Relaxed structures from a DFT study of Te on Sb's site at the Sb core of the 90° Shockley partial in GaSb (F-43m)

They can include metastable forms and reference structures, such as a clean host or a free molecule. Learned potentials proposed many of the starting structures, and made any amorphous part.

The defect in the dipole's cell (Ga288Sb287Te, charge -1), relaxed in r2SCAN:
576
Lattice="21.2393 -21.3152 0.0118 23.7565 21.3152 -0.032 0 0 17.3492" pbc="T T T"
Sb 22.121 -18.213 0.026
Ga 24.594 -17.317 0.019
Sb 24.484 -14.662 0.012
Sb 16.973 -14.646 0.023
Ga 19.481 -13.755 0.022
Ga 26.948 -13.733 0.002
Sb 11.882 -11.108 0.026
Sb 19.443 -11.091 0.014
Ga 21.951 -10.208 0.007
Sb 21.98 -7.548 0.006
Ga 31.87 -6.772 0.005
Ga 24.486 -6.656 -0.002
Ga 9.304 -6.626 0.021
Ga 16.981 -6.648 0.002
Sb 31.897 -4.146 -0.008
Sb 9.214 -3.961 0.024
Sb 24.605 -3.996 -0.005
Sb 39.171 -4.037 0.039
Ga 4.15 -3.106 0.025
Ga 19.652 -3.107 -0.003
Sb 20.007 -0.459 -0.003
Sb 41.295 -0.462 0.026
Ga 1.241 0.445 0.05
Sb 38.349 3.049 0.023
Sb 22.853 3.106 -0.008
Sb 15.518 3.236 -0.003
Ga 33.078 3.867 0.046
Ga 25.38 4.007 -0.011
Ga 40.84 4.006 0.01
Ga 17.994 4.062 -0.003
Sb 33.107 6.571 0.011
Sb 18.064 6.696 -0.001
Sb 25.5 6.665 -0.007
Ga 28.026 7.539 -0.003
Ga 35.635 7.507 0.005
Ga 20.548 7.574 -0.008
Sb 20.57 10.221 -0.002
Sb 28.064 10.204 -0.003
Ga 15.602 11.068 0.014
Ga 23.059 11.113 -0.009
Ga 30.584 11.087 0.011
Sb 15.57 13.706 0.05
Sb 23.02 13.767 -0.006
Sb 30.557 13.758 -0.001
Ga 18.03 14.632 0.007
Ga 25.514 14.655 -0.008
Sb 25.411 17.312 -0.009
Ga 20.384 18.199 0.004
Ga 34.375 -3.333 0.1
Te 34.052 -0.694 0.081
Sb 3.783 -0.45 0.108
Ga 8.604 0.427 0.083
Ga 38.75 0.383 0.159
Ga 14.946 0.678 0.341
Ga 12.659 0.664 1.341
Sb 13.227 -3.864 2.005
Sb 11.88 3.156 2.023
Sb 30.629 -11.095 2.138
Ga 13.172 -6.553 2.098
Ga 15.855 -3.046 2.142
Sb 31.069 -0.502 2.126
Ga 26.266 0.457 2.092
Sb 26.635 3.103 2.146
Ga 7.034 4.053 2.125
Ga 14.289 4.152 2.13
Ga 9.419 7.593 2.094
Sb 18.39 -18.201 2.199
Ga 20.875 -17.3 2.195
Sb 20.754 -14.646 2.185
Sb 28.193 -14.623 2.153
Ga 15.663 -13.797 2.193
Ga 23.245 -13.76 2.178
Sb 15.653 -11.109 2.178
Sb 23.198 -11.104 2.173
Ga 33.131 -10.278 2.154
Ga 10.624 -10.171 2.197
Ga 18.176 -10.208 2.185
Ga 25.686 -10.207 2.17
Sb 33.116 -7.654 2.153
Sb 25.705 -7.555 2.167
Sb 10.635 -7.472 2.184
Sb 18.21 -7.535 2.188
Ga 20.737 -6.657 2.177
Ga 28.198 -6.678 2.154
Ga 35.568 -6.72 2.229
Sb 5.458 -3.972 2.202
Sb 20.861 -3.994 2.181
Sb 28.29 -4.023 2.151
Ga 30.785 -3.162 2.16
Ga 23.388 -3.093 2.162
Ga 7.965 -3.024 2.236
Ga 38.009 -3.024 2.206
Sb 37.34 -0.472 2.227
Sb 16.41 -0.431 2.241
Sb 23.715 -0.443 2.151
Ga 18.899 0.45 2.197
Ga 42.529 0.458 2.166
Sb 34.344 2.971 2.243
Sb 4.598 3.098 2.177
Sb 19.147 3.106 2.167
Ga 36.993 3.851 2.196
Ga 21.643 4.006 2.163
Ga 29.212 3.954 2.151
Sb 29.299 6.631 2.156
Sb 36.894 6.56 2.172
Sb 21.761 6.663 2.161
Sb 14.352 6.762 2.162
Ga 31.849 7.482 2.192
Ga 16.844 7.574 2.167
Ga 24.261 7.563 2.16
Sb 16.85 10.208 2.176
Sb 24.303 10.222 2.162
Sb 31.872 10.183 2.175
Ga 19.326 11.104 2.165
Ga 26.809 11.114 2.163
Sb 19.284 13.75 2.168
Sb 26.787 13.777 2.164
Ga 21.761 14.645 2.163
Ga 29.296 14.678 2.17
Sb 21.651 17.294 2.161
Ga 24.121 18.193 2.157
Sb 23.792 20.852 2.169
Sb 35.589 -4.078 2.296
Ga 5.091 0.454 2.261
Sb 7.682 -0.36 2.421
Ga 33.592 0.408 2.512
Sb 12.668 -0.38 3.872
Ga 12.079 -2.976 4.228
Ga 38.835 0.406 4.181
Ga 10.675 4.109 4.223
Sb 10.659 6.737 4.247
Sb 24.484 -14.659 4.347
Ga 26.96 -13.769 4.337
Sb 19.45 -11.098 4.347
Sb 26.907 -11.123 4.333
Ga 29.388 -10.252 4.313
Ga 14.393 -10.164 4.335
Ga 21.956 -10.214 4.342
Sb 21.985 -7.556 4.339
Sb 29.379 -7.62 4.32
Sb 14.408 -7.469 4.307
Ga 31.878 -6.844 4.319
Ga 24.485 -6.657 4.333
Sb 31.882 -4.23 4.306
Sb 24.601 -4.002 4.327
Sb 39.211 -4.037 4.342
Ga 19.615 -3.084 4.346
Ga 27.105 -3.111 4.318
Sb 27.367 -0.458 4.303
Sb 41.361 -0.457 4.338
Ga 29.856 0.429 4.251
Ga 1.255 0.454 4.348
Sb 30.439 3.044 4.344
Sb 15.436 3.102 4.273
Sb 22.865 3.108 4.328
Sb 8.209 3.226 4.328
Ga 17.921 3.99 4.329
Ga 25.393 4.007 4.315
Ga 40.852 4.009 4.329
Sb 18.034 6.645 4.331
Sb 25.514 6.671 4.322
Ga 20.522 7.542 4.328
Ga 35.634 7.498 4.341
Ga 13.131 7.605 4.33
Ga 28.04 7.558 4.318
Sb 13.121 10.227 4.332
Sb 20.556 10.195 4.328
Sb 28.089 10.231 4.324
Ga 15.612 11.073 4.342
Ga 23.044 11.097 4.331
Ga 30.614 11.135 4.332
Sb 23.009 13.751 4.331
Sb 30.622 13.825 4.329
Ga 18.048 14.634 4.338
Ga 25.5 14.641 4.33
Sb 25.388 17.297 4.329
Ga 20.42 18.201 4.337
Sb 22.13 -18.207 4.364
Ga 24.605 -17.309 4.359
Sb 16.985 -14.648 4.354
Ga 19.49 -13.757 4.352
Sb 11.882 -11.115 4.359
Ga 16.954 -6.609 4.355
Ga 9.388 -6.504 4.361
Sb 17.042 -3.936 4.363
Sb 9.414 -3.793 4.364
Ga 4.117 -3.12 4.359
Sb 3.765 -0.46 4.362
Sb 19.977 -0.436 4.42
Ga 15.153 0.43 4.389
Ga 22.523 0.458 4.354
Sb 38.365 3.056 4.354
Ga 33.081 3.843 4.423
Sb 33.103 6.555 4.385
Sb 15.588 13.705 4.358
Ga 34.299 -3.292 4.479
Ga 8.793 0.659 4.696
Sb 33.87 -0.701 4.992
Ga 11.075 0.651 5.698
Sb 31.203 -0.661 6.239
Sb 37.768 -0.471 6.431
Sb 11.822 3.141 6.371
Ga 9.43 7.577 6.437
Sb 18.377 -18.203 6.537
Ga 20.868 -17.306 6.535
Sb 20.749 -14.649 6.526
Sb 28.191 -14.614 6.521
Ga 23.242 -13.766 6.52
Ga 15.71 -13.745 6.517
Sb 15.676 -11.074 6.5
Sb 23.194 -11.109 6.514
Sb 30.633 -11.101 6.479
Ga 10.624 -10.174 6.525
Ga 18.196 -10.197 6.512
Ga 25.683 -10.216 6.5
Ga 33.119 -10.243 6.51
Sb 25.699 -7.566 6.501
Sb 33.114 -7.618 6.513
Sb 10.633 -7.476 6.527
Sb 18.227 -7.535 6.505
Ga 20.749 -6.657 6.506
Ga 28.193 -6.703 6.491
Ga 13.167 -6.556 6.496
Sb 28.263 -4.059 6.489
Sb 5.431 -4.008 6.517
Sb 20.871 -3.999 6.499
Sb 13.214 -3.863 6.485
Ga 30.756 -3.255 6.454
Ga 7.924 -3.053 6.513
Ga 23.396 -3.098 6.497
Ga 37.984 -3.138 6.504
Sb 23.733 -0.449 6.509
Ga 26.235 0.479 6.483
Ga 42.571 0.464 6.492
Sb 4.598 3.111 6.519
Sb 19.122 3.097 6.502
Sb 26.617 3.12 6.493
Ga 14.306 4.007 6.459
Ga 21.633 3.993 6.493
Ga 29.174 4.001 6.479
Ga 37.068 3.98 6.522
Ga 7.044 4.066 6.524
Sb 36.959 6.65 6.508
Sb 14.332 6.657 6.477
Sb 21.754 6.655 6.496
Sb 29.282 6.665 6.495
Ga 16.814 7.542 6.496
Ga 24.259 7.548 6.491
Ga 31.826 7.525 6.518
Sb 16.837 10.186 6.507
Sb 24.299 10.208 6.496
Sb 31.863 10.21 6.506
Ga 19.322 11.077 6.496
Ga 26.806 11.093 6.495
Sb 19.291 13.722 6.492
Sb 26.775 13.755 6.496
Ga 21.764 14.642 6.503
Ga 29.281 14.647 6.493
Sb 21.667 17.296 6.503
Ga 24.137 18.202 6.506
Sb 23.856 20.869 6.514
Ga 35.602 -6.784 6.553
Sb 35.585 -4.157 6.595
Ga 15.807 -3.005 6.555
Sb 7.34 -0.437 6.618
Ga 4.861 0.448 6.571
Ga 18.668 0.455 6.58
Sb 34.544 3.047 6.605
Sb 16.067 -0.345 6.738
Ga 35.32 0.482 6.867
Sb 11.072 -0.413 8.207
Ga 30.114 0.446 8.498
Ga 29.413 -10.207 8.647
Sb 14.443 -7.518 8.643
Ga 11.71 -3.006 8.556
Sb 27.531 -0.454 8.576
Ga 38.91 0.42 8.61
Sb 30.475 3.086 8.617
Ga 10.687 4.087 8.558
Sb 10.649 6.714 8.604
Ga 13.133 7.559 8.641
Sb 13.125 10.186 8.646
Sb 22.13 -18.209 8.706
Ga 24.602 -17.31 8.698
Sb 24.493 -14.652 8.688
Sb 16.978 -14.64 8.695
Ga 19.487 -13.752 8.695
Ga 26.958 -13.718 8.678
Sb 11.882 -11.102 8.699
Sb 19.445 -11.088 8.688
Sb 26.922 -11.077 8.672
Ga 14.406 -10.196 8.673
Ga 21.954 -10.206 8.682
Sb 29.427 -7.562 8.66
Sb 21.982 -7.545 8.68
Ga 24.489 -6.654 8.671
Ga 31.92 -6.701 8.675
Ga 9.303 -6.624 8.696
Ga 16.98 -6.646 8.677
Sb 31.969 -4.052 8.665
Sb 39.21 -4.088 8.655
Sb 9.212 -3.959 8.7
Sb 17.1 -3.985 8.669
Sb 24.607 -3.993 8.668
Ga 4.154 -3.109 8.706
Ga 19.649 -3.105 8.673
Ga 27.118 -3.096 8.652
Sb 20.003 -0.456 8.674
Sb 41.404 -0.464 8.667
Ga 22.515 0.463 8.657
Sb 8.271 3.105 8.663
Sb 22.851 3.11 8.667
Sb 38.36 3.055 8.693
Sb 15.518 3.235 8.67
Ga 33.083 3.904 8.705
Ga 25.379 4.011 8.662
Ga 40.854 4.014 8.682
Ga 17.993 4.066 8.669
Sb 33.102 6.597 8.68
Sb 18.063 6.7 8.668
Sb 25.499 6.668 8.667
Ga 28.024 7.543 8.67
Ga 35.634 7.516 8.67
Ga 20.548 7.575 8.666
Sb 20.57 10.222 8.671
Sb 28.063 10.207 8.671
Ga 15.61 11.051 8.683
Ga 23.06 11.109 8.668
Ga 30.583 11.087 8.68
Sb 15.586 13.685 8.714
Sb 23.023 13.762 8.671
Sb 30.556 13.759 8.672
Ga 18.055 14.588 8.66
Ga 25.516 14.652 8.67
Sb 25.416 17.308 8.672
Ga 20.41 18.185 8.669
Ga 34.472 -3.263 8.807
Sb 3.799 -0.451 8.799
Ga 8.6 0.426 8.76
Ga 1.268 0.451 8.75
Ga 14.945 0.677 9.015
Sb 35.01 -0.685 9.286
Ga 12.658 0.663 10.016
Sb 37.601 -0.645 10.646
Sb 13.227 -3.862 10.68
Sb 31.071 -0.493 10.745
Sb 11.88 3.155 10.697
Sb 28.191 -14.624 10.829
Sb 23.201 -11.101 10.846
Sb 30.626 -11.099 10.812
Ga 33.125 -10.287 10.823
Ga 25.69 -10.203 10.843
Sb 33.111 -7.663 10.825
Sb 25.712 -7.551 10.838
Ga 28.206 -6.67 10.825
Ga 13.173 -6.551 10.773
Sb 28.299 -4.015 10.821
Ga 38.009 -3.257 10.843
Ga 30.795 -3.153 10.833
Ga 23.388 -3.091 10.834
Ga 15.855 -3.045 10.817
Sb 23.723 -0.441 10.82
Ga 26.277 0.46 10.761
Sb 19.146 3.11 10.841
Sb 26.637 3.106 10.817
Ga 36.94 3.85 10.843
Ga 21.642 4.01 10.84
Ga 29.212 3.958 10.822
Ga 7.034 4.052 10.801
Ga 14.289 4.149 10.804
Sb 29.298 6.635 10.829
Sb 36.887 6.562 10.836
Sb 21.759 6.667 10.838
Sb 14.353 6.759 10.836
Ga 9.418 7.589 10.768
Ga 16.846 7.569 10.842
Ga 24.261 7.563 10.838
Sb 24.302 10.222 10.841
Sb 31.87 10.193 10.848
Ga 19.328 11.098 10.843
Ga 26.809 11.112 10.84
Sb 19.286 13.743 10.847
Sb 26.787 13.775 10.843
Ga 21.762 14.639 10.841
Ga 29.297 14.674 10.847
Sb 21.652 17.29 10.84
Ga 24.122 18.192 10.837
Sb 18.393 -18.197 10.873
Ga 20.881 -17.297 10.873
Sb 20.755 -14.644 10.86
Ga 15.659 -13.8 10.862
Ga 23.247 -13.757 10.853
Sb 15.651 -11.11 10.851
Ga 10.624 -10.168 10.87
Ga 18.175 -10.21 10.859
Sb 10.635 -7.47 10.859
Sb 18.209 -7.536 10.862
Ga 35.589 -6.823 10.921
Ga 20.736 -6.657 10.85
Sb 5.459 -3.975 10.882
Sb 20.861 -3.993 10.854
Ga 7.965 -3.025 10.915
Sb 16.41 -0.429 10.917
Ga 18.898 0.454 10.873
Ga 42.52 0.466 10.854
Sb 34.285 3.009 10.927
Sb 4.6 3.097 10.856
Ga 31.845 7.497 10.866
Sb 16.853 10.2 10.852
Sb 23.784 20.852 10.859
Sb 35.571 -4.198 10.989
Ga 5.094 0.454 10.95
Sb 7.684 -0.361 11.103
Ga 33.528 0.442 11.139
Sb 12.67 -0.38 12.547
Ga 12.08 -2.976 12.904
Ga 29.887 0.424 12.912
Sb 15.437 3.103 12.949
Ga 10.675 4.106 12.897
Sb 10.658 6.734 12.921
Sb 22.13 -18.208 13.041
Ga 24.605 -17.309 13.036
Sb 16.97 -14.658 13.027
Sb 24.481 -14.66 13.023
Ga 19.481 -13.766 13.026
Ga 26.959 -13.77 13.012
Sb 11.883 -11.113 13.032
Sb 19.445 -11.104 13.02
Sb 26.905 -11.124 13.007
Ga 29.385 -10.253 12.988
Ga 14.394 -10.163 13.009
Ga 21.953 -10.218 13.015
Sb 21.984 -7.558 13.011
Sb 29.375 -7.62 12.993
Sb 14.409 -7.468 12.981
Ga 31.874 -6.846 12.99
Ga 24.485 -6.658 13.003
Ga 16.955 -6.609 13.029
Ga 9.389 -6.505 13.038
Sb 31.876 -4.231 12.979
Sb 39.204 -4.059 13.049
Sb 24.602 -4.001 12.997
Sb 17.044 -3.935 13.037
Sb 9.416 -3.794 13.04
Ga 4.114 -3.121 13.038
Ga 19.617 -3.083 13.019
Ga 27.106 -3.106 12.986
Sb 3.751 -0.461 13.046
Sb 27.385 -0.454 12.97
Sb 41.231 -0.465 12.96
Ga 38.655 0.441 12.963
Ga 1.234 0.45 13.041
Ga 22.532 0.457 13.027
Sb 30.435 3.049 13.017
Sb 22.867 3.108 13.002
Sb 38.318 3.089 13.008
Sb 8.21 3.224 13.003
Ga 17.922 3.991 13.005
Ga 25.396 4.005 12.992
Ga 40.843 3.996 12.999
Sb 18.034 6.646 13.01
Sb 25.516 6.669 12.998
Ga 20.521 7.546 13.008
Ga 35.632 7.5 13.014
Ga 13.129 7.6 13.003
Ga 28.043 7.554 12.996
Sb 13.118 10.22 13.004
Sb 20.553 10.2 13.012
Sb 28.09 10.228 13.001
Ga 15.617 11.04 13.029
Ga 23.043 11.097 13.01
Ga 30.614 11.133 13.011
Sb 23.005 13.753 13.014
Sb 30.623 13.823 13.007
Ga 18.047 14.61 13.025
Ga 25.497 14.641 13.009
Sb 25.384 17.297 13.01
Ga 20.404 18.198 13.005
Ga 34.293 -3.291 13.129
Sb 19.983 -0.435 13.093
Ga 15.153 0.431 13.065
Ga 33.057 3.887 13.109
Sb 33.094 6.584 13.065
Sb 15.596 13.665 13.063
Ga 8.799 0.658 13.373
Sb 33.807 -0.694 13.534
Ga 11.079 0.652 14.374
Sb 31.19 -0.667 14.928
Sb 11.824 3.142 15.046
Ga 30.747 -3.268 15.135
Ga 14.307 4.009 15.135
Ga 9.428 7.572 15.11
Sb 18.357 -18.208 15.21
Ga 20.856 -17.315 15.206
Sb 20.738 -14.657 15.2
Sb 28.189 -14.617 15.195
Ga 23.233 -13.772 15.193
Ga 15.706 -13.75 15.196
Sb 15.674 -11.078 15.174
Sb 23.187 -11.114 15.187
Sb 30.628 -11.108 15.153
Ga 33.115 -10.253 15.182
Ga 10.626 -10.177 15.202
Ga 18.195 -10.2 15.187
Ga 25.676 -10.221 15.173
Sb 25.691 -7.57 15.174
Sb 33.098 -7.63 15.187
Sb 10.635 -7.479 15.202
Sb 18.227 -7.537 15.179
Ga 35.583 -6.79 15.231
Ga 20.75 -6.658 15.179
Ga 28.183 -6.704 15.163
Ga 13.169 -6.556 15.171
Sb 28.251 -4.058 15.161
Sb 5.433 -4.009 15.192
Sb 20.874 -4 15.172
Sb 13.216 -3.864 15.159
Ga 37.955 -3.156 15.209
Ga 7.926 -3.054 15.187
Ga 23.4 -3.1 15.17
Ga 15.809 -3.005 15.23
Sb 23.743 -0.452 15.181
Sb 37.697 -0.494 15.225
Ga 4.864 0.448 15.243
Ga 42.441 0.445 15.173
Ga 26.251 0.473 15.159
Sb 4.599 3.109 15.193
Sb 19.123 3.096 15.178
Sb 26.619 3.116 15.17
Ga 21.635 3.992 15.168
Ga 29.176 3.993 15.161
Ga 37.045 3.981 15.216
Ga 7.044 4.064 15.198
Sb 36.952 6.65 15.184
Sb 14.331 6.658 15.153
Sb 21.755 6.653 15.172
Sb 29.284 6.658 15.174
Ga 16.815 7.536 15.179
Ga 24.26 7.547 15.167
Ga 31.825 7.527 15.209
Sb 16.838 10.179 15.199
Sb 24.299 10.207 15.172
Sb 31.864 10.211 15.189
Ga 19.316 11.086 15.182
Ga 26.807 11.092 15.171
Sb 19.279 13.736 15.195
Sb 26.776 13.753 15.171
Ga 29.282 14.646 15.169
Ga 21.752 14.652 15.18
Sb 21.646 17.309 15.185
Ga 24.12 18.207 15.179
Sb 23.771 20.866 15.177
Sb 35.553 -4.159 15.256
Sb 7.343 -0.438 15.292
Ga 18.671 0.454 15.254
Sb 34.524 3.048 15.264
Sb 16.069 -0.344 15.413
Ga 35.253 0.468 15.382
Sb 11.075 -0.414 16.881
Ga 11.711 -3.007 17.23
Ga 30.12 0.42 17.198
Ga 10.688 4.089 17.233
Sb 26.904 -11.095 17.346
Ga 14.405 -10.2 17.348
Ga 29.392 -10.237 17.321
Sb 29.384 -7.602 17.333
Sb 14.443 -7.521 17.317
Sb 17.102 -3.986 17.343
Ga 27.114 -3.095 17.331
Sb 27.527 -0.455 17.268
Ga 22.52 0.458 17.328
Sb 8.272 3.106 17.336
Sb 30.469 3.067 17.302
Sb 10.649 6.716 17.279
Ga 13.132 7.562 17.317
Sb 13.123 10.189 17.323
